{"compound": "tungsten disulfide", "system": "W recoil, 2H stacking, CN = 6 (S), 150-atom cell, 0 K, cell parameters from r2SCAN+rVV10, launched in the [-0.32 1 -0.68 -0.47] direction, 16° off the nearest bond, miss distance 0.7 Å from the S atom 2.3 Å in front", "method": "r²SCAN molecular dynamics", "peak kinetic energy of any non-PKA atom (6.91 eV recoil) [eV]": 1.6, "peak kinetic energy of any non-PKA atom (11.9 eV recoil) [eV]": 3.0, "peak kinetic energy of any non-PKA atom (17.2 eV recoil) [eV]": 4.6, "peak kinetic energy of any non-PKA atom (18.8 eV recoil) [eV]": 5.1, "peak kinetic energy of any non-PKA atom (20.6 eV recoil) [eV]": 5.7}
{"compound": "MoS2", "system": "recoiling Mo atom, 2H polytype, bonded to 6 S, 150-atom cell at 0 K, at r2SCAN+rVV10's lattice, kicked along [-0.32 1 -0.68 -0.47], 16° from pointing at a bonded neighbour, on a line that passes 0.7 Å from the S atom 2.3 Å ahead", "method": "r²SCAN molecular dynamics", "peak kinetic energy of any non-PKA atom (6.91 eV recoil) [eV]": 2.2, "peak kinetic energy of any non-PKA atom (9.95 eV recoil) [eV]": 3.5, "peak kinetic energy of any non-PKA atom (14.3 eV recoil) [eV]": 5.5, "peak kinetic energy of any non-PKA atom (17.2 eV recoil) [eV]": 6.8, "peak kinetic energy of any non-PKA atom (20.6 eV recoil) [eV]": 8.4, "peak kinetic energy of any non-PKA atom (22.6 eV recoil) [eV]": 9.4}
{"compound": "silicon nitride", "system": "N recoil, β-Si3N4 lattice, site on a triad axis, 3-fold coordinated by Si, cell size 182 atoms, temperature 0 K, recoil misaligned from [10-10] by ca. 3° and aimed 6° off a bonded neighbour, Si atom at a lateral offset of 0.2 Å and a forward distance of 1.7 Å", "method": "r²SCAN molecular dynamics", "peak kinetic energy of any non-PKA atom (11.9 eV recoil) [eV]": 6.0, "peak kinetic energy of any non-PKA atom (14.3 eV recoil) [eV]": 7.7, "peak kinetic energy of any non-PKA atom (17.2 eV recoil) [eV]": 9.5, "peak kinetic energy of any non-PKA atom (20.6 eV recoil) [eV]": 11.8, "peak kinetic energy of any non-PKA atom (24.8 eV recoil) [eV]": 14.7, "peak kinetic energy of any non-PKA atom (29.7 eV recoil) [eV]": 18.1}
{"compound": "gallium nitride", "space_group": "P6_3mc, hexagonal", "system": "Ga recoil, WZ, 4 bonds to N, 192-atom cell, 0 K, knock-on ≈3° off [000-1], 69° from head-on with a bonded atom, impact parameter b = 0.2 Å to N 3.2 Å ahead", "method": "r²SCAN molecular dynamics", "peak kinetic energy of any non-PKA atom (35.7 eV recoil) [eV]": 7.0, "peak kinetic energy of any non-PKA atom (42.8 eV recoil) [eV]": 9.2, "peak kinetic energy of any non-PKA atom (46.9 eV recoil) [eV]": 10.3, "peak kinetic energy of any non-PKA atom (51.4 eV recoil) [eV]": 12.4}